Relaxed structures from a DFT study of these cases:
- an N vacancy with added F near the interface of h-BN on monolayer WSe2
- an N vacancy near the interface of h-BN on monolayer WSe2

They can include metastable forms and reference structures, such as a clean host or a free molecule. Learned potentials proposed many of the starting structures, and made any amorphous part.

A periodic cell (B84FN84Se32W16, charge +1), relaxed in r2SCAN+rVV10:
217
Lattice="13.1978 0 0 0 11.4296 0 0 0 16.7688" pbc="T T T"
Se 1.931 0.753 1.586
Se 5.229 0.761 1.587
Se 8.531 0.762 1.612
Se 11.826 0.758 1.585
Se 0.274 3.612 1.582
Se 3.58 3.62 1.58
Se 6.878 3.614 1.594
Se 10.174 3.619 1.588
Se 1.929 6.474 1.58
Se 5.234 6.476 1.587
Se 8.527 6.475 1.589
Se 11.826 6.475 1.589
Se 0.276 9.334 1.583
Se 3.579 9.327 1.589
Se 6.875 9.336 1.605
Se 10.174 9.326 1.611
W 1.931 2.665 3.248
W 0.281 5.519 3.25
W 5.221 2.661 3.255
W 8.534 2.674 3.268
W 11.825 2.659 3.254
W 3.582 5.524 3.25
W 6.883 5.523 3.26
W 10.174 5.52 3.257
W 1.925 8.378 3.252
W 5.224 8.375 3.264
W 8.52 8.375 3.266
W 11.839 8.379 3.263
W 0.272 11.236 3.254
W 3.587 11.235 3.254
W 6.876 11.238 3.265
W 10.186 11.237 3.266
Se 1.931 0.758 4.915
Se 5.223 0.763 4.93
Se 8.532 0.758 4.93
Se 11.833 0.762 4.931
Se 0.278 3.614 4.917
Se 3.574 3.621 4.919
Se 6.87 3.616 4.925
Se 10.183 3.622 4.93
Se 1.929 6.472 4.919
Se 5.226 6.469 4.926
Se 8.529 6.47 4.932
Se 11.833 6.469 4.922
Se 0.283 9.336 4.927
Se 3.571 9.329 4.923
Se 6.873 9.335 4.933
Se 10.176 9.327 4.928
B 2.46 0.33 8.328
B 9.058 0.328 8.284
N 3.874 0.602 8.31
N 10.473 0.601 8.266
B 0.104 1.146 8.315
B 6.703 1.146 8.286
N 1.517 1.419 8.343
N 8.115 1.419 8.288
B 4.345 1.963 8.323
B 10.944 1.961 8.299
N 5.759 2.235 8.292
N 12.359 2.235 8.3
B 8.587 2.777 8.314
N 10.002 3.05 8.318
B 6.231 3.595 8.311
B 12.83 3.595 8.328
N 7.645 3.867 8.313
B 3.874 4.411 8.341
B 10.473 4.41 8.313
N 5.288 4.683 8.316
N 11.887 4.683 8.312
B 1.517 5.228 8.344
B 8.116 5.227 8.302
N 2.932 5.5 8.334
N 9.531 5.499 8.29
B 5.759 6.044 8.319
B 12.357 6.045 8.325
N 0.574 6.316 8.329
N 7.173 6.315 8.291
B 3.403 6.861 8.334
B 10.001 6.861 8.292
N 4.817 7.133 8.333
N 11.415 7.134 8.316
B 1.046 7.677 8.334
B 7.645 7.677 8.29
N 2.461 7.95 8.324
N 9.059 7.948 8.262
B 5.29 8.493 8.329
B 11.887 8.494 8.32
N 0.104 8.765 8.334
N 6.703 8.764 8.303
B 2.933 9.311 8.327
B 9.531 9.311 8.282
N 4.347 9.583 8.324
N 10.947 9.582 8.287
B 0.575 10.126 8.319
B 7.176 10.126 8.293
N 1.99 10.399 8.316
N 8.588 10.398 8.253
B 4.819 10.943 8.305
B 11.416 10.942 8.284
N 6.231 11.215 8.271
N 12.832 11.215 8.291
B 1.989 2.779 8.359
N 3.403 3.05 8.355
N 1.047 3.868 8.353
N 9.007 0.348 11.319
N 9.488 9.282 11.322
N 7.09 10.115 11.347
B 10.404 0.601 11.425
B 8.066 1.412 11.435
B 9.009 7.945 11.436
B 6.639 8.771 11.449
B 10.878 9.563 11.427
B 6.173 11.194 11.45
N 6.645 1.137 11.497
N 10.889 1.96 11.506
N 8.53 2.779 11.509
B 9.943 3.045 11.533
N 9.947 6.847 11.509
B 11.358 7.122 11.537
N 7.587 7.673 11.495
N 5.222 8.483 11.525
N 11.834 8.48 11.508
N 4.75 10.935 11.526
N 11.351 10.933 11.478
N 2.397 0.32 11.615
B 3.814 0.592 11.587
N 0.041 1.136 11.596
B 1.455 1.408 11.619
N 4.288 1.952 11.605
B 5.706 2.22 11.574
B 12.298 2.227 11.575
N 1.931 2.768 11.629
B 3.346 3.04 11.626
N 6.174 3.586 11.596
N 12.773 3.586 11.611
B 0.988 3.857 11.627
B 7.589 3.863 11.568
N 3.817 4.402 11.629
N 10.416 4.404 11.58
B 5.232 4.677 11.615
B 11.829 4.674 11.598
N 1.46 5.218 11.631
N 8.059 5.225 11.578
B 2.874 5.49 11.63
B 9.474 5.494 11.56
N 5.702 6.037 11.598
N 12.302 6.034 11.596
B 0.517 6.306 11.615
B 7.118 6.318 11.566
N 3.343 6.851 11.619
B 4.758 7.126 11.585
N 0.988 7.666 11.612
B 2.401 7.939 11.614
B 0.043 8.754 11.575
N 2.868 9.3 11.602
B 4.283 9.572 11.552
N 0.511 10.117 11.593
B 1.925 10.389 11.608
B 12.761 11.204 11.563
B 8.53 10.392 11.69
F 8.574 10.406 13.146
B 2.435 0.315 14.89
N 3.851 0.586 14.925
B 0.074 1.131 14.912
N 1.49 1.404 14.873
B 4.321 1.947 14.912
N 12.327 2.218 14.922
B 1.962 2.764 14.859
N 3.377 3.036 14.865
N 9.972 3.033 14.923
B 6.206 3.579 14.912
B 12.8 3.58 14.883
N 7.62 3.849 14.902
N 1.018 3.853 14.861
B 3.848 4.397 14.873
B 10.443 4.396 14.899
N 5.263 4.669 14.894
N 11.858 4.67 14.893
B 1.489 5.215 14.868
B 8.089 5.212 14.916
N 2.905 5.487 14.878
N 9.502 5.488 14.924
B 5.734 6.032 14.903
B 12.327 6.033 14.889
N 0.545 6.304 14.882
N 7.148 6.304 14.947
B 3.378 6.85 14.877
N 4.793 7.123 14.89
N 11.384 7.123 14.928
B 1.015 7.666 14.877
N 2.432 7.937 14.885
N 0.07 8.754 14.89
B 2.908 9.298 14.892
N 4.323 9.569 14.928
B 0.545 10.113 14.906
N 1.962 10.385 14.897
B 10.911 1.942 14.974
N 5.735 2.218 14.958
B 8.559 2.755 14.957
B 9.97 6.854 14.977
B 7.619 7.666 15.044
B 5.271 8.484 14.95
B 11.851 8.485 14.954
B 4.799 10.927 14.979
N 12.799 11.2 14.954
N 10.44 0.585 15.11
B 6.678 1.129 15.055
N 8.09 1.399 15.089
N 9.032 7.94 15.111
N 6.68 8.755 15.075
N 10.911 9.57 15.086
B 11.384 10.928 15.051
N 6.209 11.197 15.113
B 9.027 0.304 15.229
B 9.496 9.304 15.23
B 7.158 10.112 15.226
N 8.56 10.383 15.505

A periodic cell (B84FN84Se32W16, charge +1), relaxed in r2SCAN+rVV10:
217
Lattice="13.1978 0 0 0 11.4296 0 0 0 16.7688" pbc="T T T"
Se 1.713 0.844 1.589
Se 8.3 0.84 1.604
Se 11.604 0.845 1.581
Se 5.008 0.852 1.609
Se 0.056 3.702 1.582
Se 3.359 3.708 1.588
Se 6.652 3.702 1.596
Se 9.949 3.707 1.582
Se 1.71 6.565 1.58
Se 5.01 6.566 1.593
Se 8.302 6.567 1.586
Se 11.605 6.561 1.581
Se 0.055 9.423 1.583
Se 3.355 9.42 1.601
Se 6.652 9.425 1.609
Se 9.95 9.418 1.593
W 11.601 2.75 3.249
W 0.063 5.612 3.248
W 1.707 2.754 3.253
W 5.002 2.758 3.268
W 8.31 2.753 3.261
W 3.355 5.611 3.255
W 6.659 5.609 3.26
W 9.953 5.611 3.25
W 1.699 8.465 3.257
W 5.006 8.469 3.269
W 8.306 8.466 3.265
W 11.607 8.465 3.253
W 0.057 11.327 3.252
W 3.36 11.326 3.267
W 6.651 11.325 3.273
W 9.961 11.325 3.26
Se 1.702 0.849 4.924
Se 8.312 0.846 4.93
Se 5.004 0.852 4.941
Se 11.609 0.851 4.924
Se 0.052 3.705 4.915
Se 3.347 3.713 4.928
Se 6.657 3.706 4.929
Se 9.958 3.711 4.922
Se 1.704 6.561 4.924
Se 5.006 6.557 4.926
Se 8.31 6.559 4.928
Se 11.608 6.558 4.917
Se 0.052 9.425 4.922
Se 3.346 9.417 4.93
Se 6.654 9.421 4.938
Se 9.959 9.418 4.925
N 6.29 11.182 8.241
B 2.52 0.298 8.313
B 9.117 0.297 8.291
N 3.932 0.569 8.28
N 10.532 0.569 8.301
B 0.163 1.114 8.328
B 6.761 1.111 8.28
N 1.576 1.386 8.34
N 8.175 1.386 8.295
B 4.404 1.929 8.294
B 11.003 1.929 8.323
N 5.818 2.202 8.264
N 12.418 2.202 8.323
B 2.048 2.746 8.342
B 8.646 2.744 8.317
N 3.461 3.017 8.323
N 10.061 3.017 8.331
B 6.29 3.561 8.29
B 12.889 3.562 8.339
N 1.105 3.835 8.341
N 7.704 3.834 8.301
B 3.932 4.377 8.313
B 10.531 4.378 8.33
N 5.346 4.651 8.292
N 11.945 4.651 8.334
B 1.576 5.195 8.336
B 8.174 5.194 8.307
N 2.99 5.467 8.312
N 9.589 5.467 8.307
B 5.817 6.011 8.312
N 0.632 6.284 8.344
N 7.231 6.282 8.301
B 3.462 6.828 8.319
B 10.06 6.828 8.323
N 4.875 7.1 8.323
B 1.105 7.644 8.34
B 7.703 7.644 8.3
N 2.519 7.916 8.311
N 9.118 7.916 8.292
B 5.348 8.46 8.307
B 11.946 8.461 8.348
N 0.163 8.732 8.35
N 6.761 8.73 8.292
B 2.992 9.277 8.304
B 9.589 9.278 8.294
N 4.405 9.548 8.284
N 11.005 9.55 8.315
B 0.634 10.093 8.325
B 7.231 10.094 8.279
N 2.048 10.366 8.302
N 8.647 10.366 8.262
B 4.878 10.91 8.282
B 11.475 10.91 8.311
N 12.89 11.182 8.309
B 12.416 6.012 8.352
N 11.474 7.101 8.355
N 6.703 1.127 11.318
N 7.184 10.061 11.322
N 4.785 10.893 11.336
B 3.868 0.545 11.441
B 8.1 1.379 11.423
B 5.761 2.19 11.432
B 6.705 8.725 11.434
B 4.335 9.549 11.441
B 8.574 10.343 11.425
N 2.446 0.284 11.519
N 9.048 0.283 11.476
N 4.341 1.916 11.491
N 8.586 2.739 11.505
N 6.226 3.558 11.507
B 7.64 3.823 11.532
N 7.643 7.626 11.509
B 9.054 7.901 11.537
N 5.283 8.452 11.492
N 2.918 9.261 11.519
N 9.53 9.259 11.506
B 1.98 10.351 11.547
B 10.457 0.554 11.561
N 0.094 1.099 11.613
B 1.51 1.371 11.583
N 10.935 1.915 11.594
B 12.349 2.187 11.617
N 1.984 2.732 11.602
B 3.403 2.999 11.571
B 9.994 3.006 11.574
N 12.825 3.548 11.628
B 1.043 3.819 11.625
N 3.87 4.366 11.595
N 10.469 4.365 11.611
B 5.285 4.642 11.567
B 11.882 4.636 11.627
N 1.514 5.181 11.629
N 8.113 5.182 11.579
B 2.929 5.455 11.615
B 9.526 5.453 11.598
N 5.755 6.003 11.579
N 12.354 5.997 11.632
B 0.57 6.269 11.631
B 7.169 6.272 11.56
N 3.398 6.816 11.598
N 9.998 6.813 11.597
B 4.814 7.097 11.566
B 11.411 7.085 11.616
N 1.04 7.63 11.619
B 2.454 7.904 11.584
N 11.882 8.446 11.612
B 0.097 8.718 11.614
B 10.937 9.533 11.574
N 0.565 10.08 11.6
N 11.406 10.896 11.591
B 12.82 11.168 11.606
B 6.225 11.171 11.691
F 6.253 11.182 13.14
N 10.523 0.563 14.937
B 0.162 1.108 14.888
N 1.578 1.378 14.897
B 10.996 1.923 14.896
N 12.413 2.195 14.885
B 2.048 2.739 14.892
N 3.462 3.008 14.93
N 10.052 3.009 14.886
B 12.885 3.557 14.872
N 1.103 3.829 14.874
N 7.698 3.828 14.938
B 3.931 4.37 14.911
B 10.524 4.371 14.877
N 5.344 4.643 14.924
N 11.94 4.645 14.876
B 1.574 5.19 14.877
B 8.167 5.19 14.904
N 2.988 5.462 14.896
N 9.583 5.462 14.896
B 5.814 6.007 14.906
B 12.412 6.008 14.863
N 0.63 6.28 14.873
N 7.226 6.282 14.912
B 3.461 6.825 14.903
B 10.053 6.825 14.894
N 4.874 7.1 14.915
N 11.468 7.097 14.861
B 1.103 7.642 14.878
N 2.519 7.915 14.916
B 11.939 8.458 14.869
N 0.158 8.729 14.869
N 10.995 9.546 14.911
B 0.633 10.089 14.901
B 11.468 10.906 14.912
N 12.885 11.177 14.903
B 2.525 0.291 14.98
B 9.108 0.292 15.038
B 8.635 2.733 14.951
B 6.285 3.549 14.983
B 7.695 7.647 14.97
N 9.112 7.914 14.953
B 5.346 8.46 15.027
B 2.996 9.277 14.98
B 9.578 9.277 14.98
N 2.047 10.361 14.959
N 3.933 0.561 15.116
N 8.164 1.377 15.072
B 4.403 1.921 15.056
N 5.815 2.192 15.12
N 6.757 8.734 15.081
N 4.407 9.549 15.097
N 8.637 10.363 15.109
B 6.753 1.095 15.233
B 7.219 10.098 15.23
B 4.886 10.907 15.239
N 6.288 11.177 15.511

A periodic cell (B84FN84Se32W16, charge +1), relaxed in r2SCAN+rVV10:
217
Lattice="13.1978 0 0 0 11.4296 0 0 0 16.7688" pbc="T T T"
Se 2.182 1.327 1.568
Se 5.481 1.329 1.579
Se 8.787 1.332 1.58
Se 12.076 1.325 1.572
Se 0.53 4.187 1.576
Se 3.824 4.19 1.579
Se 7.124 4.18 1.572
Se 10.433 4.184 1.563
Se 2.181 7.038 1.575
Se 5.486 7.045 1.574
Se 8.777 7.038 1.584
Se 12.077 7.045 1.57
Se 0.533 9.902 1.581
Se 3.823 9.905 1.577
Se 7.124 9.894 1.567
Se 10.434 9.903 1.567
W 0.531 0.387 3.241
W 3.833 0.38 3.241
W 7.133 0.36 3.234
W 10.43 0.364 3.242
W 2.178 3.221 3.243
W 5.47 3.238 3.244
W 8.789 3.25 3.241
W 12.077 3.232 3.241
W 0.522 6.096 3.241
W 3.845 6.102 3.246
W 7.121 6.075 3.242
W 10.433 6.077 3.24
W 2.182 8.936 3.246
W 12.079 8.947 3.243
W 5.468 8.951 3.243
W 8.788 8.967 3.234
Se 2.183 1.326 4.915
Se 5.484 1.325 4.905
Se 8.782 1.33 4.899
Se 12.076 1.325 4.91
Se 0.528 4.188 4.906
Se 3.822 4.188 4.908
Se 7.125 4.181 4.912
Se 10.432 4.185 4.917
Se 2.178 7.035 4.912
Se 5.487 7.048 4.914
Se 8.778 7.042 4.894
Se 12.076 7.043 4.911
Se 0.531 9.903 4.905
Se 3.823 9.906 4.91
Se 7.128 9.896 4.904
Se 10.429 9.902 4.916
B 8.948 0.149 8.249
B 7.534 7.497 8.247
N 6.59 8.583 8.204
B 7.063 9.946 8.214
N 8.479 10.219 8.205
N 6.119 11.036 8.202
B 2.349 0.15 8.314
N 3.763 0.422 8.265
N 10.363 0.422 8.266
B 6.59 0.966 8.259
B 13.19 0.966 8.347
N 1.406 1.238 8.348
N 8.004 1.237 8.271
B 4.234 1.783 8.295
B 10.834 1.782 8.315
N 5.648 2.055 8.293
B 8.476 2.597 8.311
N 3.291 2.87 8.32
N 9.89 2.87 8.312
B 6.12 3.414 8.315
N 7.534 3.686 8.323
B 3.763 4.231 8.326
B 10.362 4.231 8.33
N 5.177 4.503 8.306
N 11.776 4.504 8.344
B 8.005 5.047 8.303
N 2.82 5.32 8.333
N 9.419 5.32 8.307
B 5.648 5.864 8.291
B 12.247 5.865 8.347
N 0.464 6.136 8.336
N 7.062 6.135 8.259
B 3.292 6.681 8.332
B 9.89 6.682 8.315
N 4.705 6.952 8.298
N 11.303 6.953 8.339
B 0.936 7.498 8.341
N 2.35 7.77 8.34
N 8.948 7.77 8.275
B 5.177 8.312 8.265
B 11.776 8.313 8.333
N 13.19 8.585 8.329
B 2.822 9.13 8.32
B 9.42 9.13 8.266
N 4.236 9.401 8.281
N 10.835 9.402 8.304
B 0.464 9.946 8.328
N 1.879 10.219 8.315
B 4.706 10.762 8.251
B 11.306 10.762 8.3
N 12.719 11.035 8.318
N 12.247 2.055 8.351
B 1.877 2.598 8.354
B 12.719 3.415 8.365
N 0.935 3.687 8.371
B 1.406 5.047 8.353
N 7.057 9.958 11.107
B 6.589 8.605 11.334
B 8.463 10.228 11.334
B 6.12 11.04 11.335
N 8.94 0.158 11.445
N 6.587 0.973 11.448
N 7.527 7.513 11.445
N 5.176 8.327 11.449
N 9.41 9.144 11.445
N 4.706 10.773 11.448
B 7.999 1.246 11.49
B 8.94 7.784 11.488
B 4.234 9.414 11.491
N 2.348 0.159 11.61
B 3.765 0.429 11.554
B 10.35 0.43 11.553
N 13.185 0.976 11.634
B 1.404 1.247 11.632
N 4.232 1.791 11.582
N 10.825 1.791 11.611
B 5.648 2.06 11.554
B 12.24 2.064 11.633
N 1.874 2.609 11.636
N 8.47 2.608 11.584
B 3.289 2.88 11.623
B 9.884 2.881 11.611
N 6.116 3.424 11.605
N 12.713 3.425 11.641
B 0.931 3.698 11.642
B 7.529 3.699 11.604
N 3.76 4.242 11.63
N 10.355 4.243 11.629
B 5.175 4.515 11.614
B 11.77 4.515 11.636
N 1.403 5.06 11.64
N 7.999 5.062 11.604
B 2.818 5.333 11.632
B 9.412 5.333 11.607
N 5.645 5.877 11.581
N 12.241 5.876 11.633
B 0.459 6.149 11.638
B 7.058 6.154 11.551
N 3.29 6.694 11.611
N 9.883 6.695 11.581
B 4.705 6.97 11.554
B 11.297 6.966 11.609
N 0.93 7.509 11.633
B 2.346 7.782 11.612
N 11.767 8.326 11.607
B 13.183 8.598 11.626
N 2.819 9.142 11.583
B 10.821 9.414 11.55
N 0.459 9.958 11.627
B 1.875 10.229 11.61
N 11.297 10.774 11.579
B 12.711 11.045 11.62
F 7.086 9.978 13.474
B 2.37 0.165 14.947
B 0.013 0.98 14.893
N 1.425 1.253 14.891
B 10.854 1.794 14.947
N 12.267 2.07 14.888
B 1.895 2.613 14.887
B 8.491 2.599 14.95
N 3.308 2.885 14.931
N 9.907 2.881 14.929
B 6.136 3.424 14.949
B 12.737 3.43 14.866
N 0.953 3.702 14.862
N 7.552 3.692 14.923
B 3.781 4.245 14.918
B 10.377 4.243 14.898
N 5.194 4.514 14.94
N 11.792 4.519 14.881
B 1.424 5.062 14.878
N 2.837 5.333 14.902
N 9.435 5.334 14.926
B 12.263 5.881 14.88
N 0.482 6.152 14.892
B 3.313 6.694 14.924
B 9.903 6.702 14.938
N 11.32 6.969 14.896
B 0.959 7.513 14.885
N 2.373 7.785 14.896
B 11.797 8.329 14.92
N 0.016 8.6 14.897
B 2.854 9.145 14.934
B 0.489 9.961 14.906
B 7.085 9.96 14.928
N 1.903 10.233 14.924
N 12.743 11.049 14.926
N 3.776 0.439 15.048
N 10.391 0.438 15.049
B 4.252 1.797 14.999
N 5.663 2.071 15.017
B 8.02 5.056 14.954
B 5.667 5.873 14.994
N 7.08 6.138 15.046
N 4.722 6.959 15.007
N 8.964 7.788 15.042
N 4.263 9.416 15.031
N 10.862 9.415 15.002
B 11.33 10.777 14.991
B 8.976 0.15 15.139
B 6.598 0.973 15.125
N 8.021 1.242 15.051
B 7.541 7.507 15.129
B 5.207 8.318 15.107
B 9.443 9.156 15.117
B 4.731 10.785 15.132
N 6.602 8.568 15.276
N 8.528 10.236 15.296
N 6.12 11.069 15.296

A periodic cell (B84FN84Se32W16, net moment 1 μB), relaxed in r2SCAN+rVV10:
217
Lattice="13.1978 0 0 0 11.4296 0 0 0 16.7688" pbc="T T T"
Se 1.421 0.732 1.591
Se 4.723 0.739 1.613
Se 8.011 0.73 1.613
Se 11.313 0.735 1.59
Se 3.067 3.594 1.592
Se 6.365 3.594 1.602
Se 9.657 3.593 1.59
Se 12.964 3.592 1.585
Se 11.312 6.449 1.585
Se 1.42 6.454 1.586
Se 4.717 6.452 1.596
Se 8.013 6.457 1.594
Se 3.067 9.31 1.601
Se 6.359 9.314 1.613
Se 9.661 9.309 1.6
Se 12.961 9.31 1.587
W 1.416 2.64 3.255
W 4.714 2.646 3.27
W 8.017 2.64 3.268
W 11.313 2.642 3.255
W 3.065 5.499 3.257
W 6.368 5.5 3.264
W 9.665 5.499 3.256
W 12.967 5.5 3.251
W 1.413 8.357 3.258
W 4.713 8.355 3.271
W 8.014 8.357 3.269
W 11.315 8.353 3.257
W 3.068 11.215 3.268
W 6.365 11.213 3.278
W 9.67 11.214 3.267
W 12.965 11.214 3.255
Se 1.411 0.736 4.926
Se 4.715 0.741 4.939
Se 8.019 0.734 4.937
Se 11.322 0.741 4.926
Se 3.056 3.599 4.927
Se 6.366 3.596 4.932
Se 9.667 3.598 4.926
Se 12.963 3.596 4.919
Se 4.711 6.445 4.93
Se 8.021 6.45 4.929
Se 11.316 6.446 4.921
Se 1.415 6.451 4.923
Se 3.059 9.307 4.931
Se 6.361 9.307 4.94
Se 9.669 9.306 4.929
Se 12.96 9.311 4.924
N 6.359 11.201 8.245
B 2.59 0.317 8.321
B 9.186 0.316 8.305
N 4.001 0.589 8.299
N 10.601 0.588 8.325
B 0.233 1.133 8.331
B 6.83 1.131 8.286
N 1.646 1.406 8.338
N 8.246 1.406 8.297
B 4.474 1.948 8.305
B 11.072 1.948 8.338
N 5.887 2.221 8.272
N 12.487 2.221 8.331
B 2.118 2.765 8.34
B 8.716 2.764 8.317
N 3.531 3.037 8.325
N 10.131 3.037 8.336
B 6.358 3.58 8.295
B 12.958 3.582 8.342
N 1.174 3.854 8.337
N 7.773 3.854 8.297
B 4.002 4.397 8.316
B 10.601 4.397 8.335
N 5.415 4.67 8.301
N 12.015 4.671 8.342
B 1.645 5.215 8.341
B 8.243 5.214 8.315
N 3.059 5.487 8.313
N 9.659 5.487 8.312
B 5.887 6.031 8.322
N 7.3 6.302 8.324
B 3.532 6.848 8.321
B 10.13 6.848 8.328
N 4.945 7.12 8.322
B 7.772 7.664 8.315
N 2.588 7.935 8.316
N 9.187 7.935 8.303
B 5.417 8.481 8.305
B 12.016 8.481 8.348
N 6.831 8.75 8.296
B 3.062 9.297 8.305
B 9.658 9.298 8.301
N 4.474 9.568 8.276
N 11.074 9.569 8.313
B 0.704 10.113 8.328
B 7.301 10.114 8.287
N 2.117 10.386 8.307
N 8.717 10.386 8.273
B 4.947 10.93 8.29
B 11.544 10.93 8.32
N 12.959 11.202 8.312
B 12.486 6.032 8.361
N 0.702 6.303 8.363
N 11.544 7.121 8.356
B 1.175 7.664 8.351
N 0.233 8.752 8.352
N 6.823 1.161 11.321
N 7.303 10.095 11.328
N 4.903 10.926 11.332
B 3.989 0.575 11.443
B 8.219 1.412 11.433
B 5.882 2.223 11.436
B 6.825 8.762 11.441
B 4.454 9.585 11.444
B 8.69 10.377 11.438
N 2.564 0.317 11.521
N 9.167 0.317 11.49
N 4.46 1.949 11.494
N 8.704 2.773 11.513
N 6.345 3.593 11.511
B 7.758 3.857 11.538
N 7.762 7.66 11.516
B 9.172 7.936 11.544
N 5.402 8.487 11.499
N 3.036 9.295 11.521
N 9.648 9.293 11.516
B 2.098 10.385 11.549
B 10.574 0.587 11.569
N 0.213 1.133 11.614
B 1.629 1.404 11.584
N 11.054 1.949 11.599
B 12.468 2.22 11.619
N 2.103 2.765 11.602
B 3.523 3.032 11.572
B 10.113 3.039 11.58
N 12.944 3.581 11.628
B 1.162 3.852 11.624
N 3.989 4.399 11.596
N 10.588 4.399 11.614
B 5.405 4.676 11.571
B 12.001 4.67 11.628
N 1.632 5.215 11.629
N 8.232 5.217 11.585
B 3.048 5.489 11.615
B 9.645 5.487 11.602
N 5.874 6.038 11.583
N 12.473 6.03 11.633
B 0.689 6.303 11.631
B 7.289 6.308 11.566
N 3.517 6.85 11.6
N 10.117 6.846 11.601
B 4.934 7.133 11.57
B 11.53 7.119 11.618
N 1.158 7.663 11.62
B 2.573 7.939 11.585
N 12 8.479 11.616
B 0.215 8.752 11.616
B 11.055 9.567 11.58
N 0.682 10.113 11.602
N 11.524 10.93 11.597
B 12.938 11.201 11.609
B 6.342 11.204 11.692
F 6.36 11.221 13.146
N 10.587 0.587 14.925
B 0.227 1.131 14.887
N 1.643 1.402 14.896
B 11.061 1.946 14.891
N 12.478 2.219 14.881
B 2.113 2.762 14.893
N 3.527 3.032 14.925
N 10.117 3.033 14.892
B 12.95 3.58 14.873
N 1.168 3.852 14.881
B 3.996 4.394 14.91
B 10.589 4.395 14.881
N 5.409 4.666 14.922
N 12.005 4.669 14.875
B 1.639 5.214 14.877
B 8.232 5.214 14.906
N 3.053 5.486 14.899
N 9.648 5.486 14.901
B 5.879 6.031 14.904
B 12.477 6.031 14.86
N 0.695 6.303 14.861
N 7.291 6.307 14.902
B 3.526 6.849 14.908
B 10.118 6.849 14.898
N 4.939 7.123 14.924
N 11.534 7.121 14.867
B 1.168 7.665 14.874
N 2.583 7.938 14.918
B 12.004 8.482 14.876
N 0.223 8.752 14.872
N 11.059 9.57 14.921
B 0.698 10.113 14.901
B 11.532 10.93 14.911
N 12.95 11.201 14.904
B 2.59 0.314 14.968
B 9.173 0.316 15.039
B 4.469 1.943 15.04
B 8.701 2.757 14.964
B 6.35 3.572 14.983
N 7.763 3.852 14.95
B 7.76 7.671 14.967
N 9.176 7.938 14.953
B 5.411 8.483 15.037
B 3.06 9.3 14.983
B 9.642 9.302 14.984
N 2.112 10.385 14.954
N 4 0.583 15.09
N 8.23 1.402 15.086
N 5.88 2.215 15.111
N 6.822 8.758 15.086
N 4.47 9.571 15.109
N 8.701 10.387 15.111
B 6.817 1.117 15.234
B 7.283 10.123 15.235
B 4.952 10.931 15.236
N 6.351 11.2 15.517
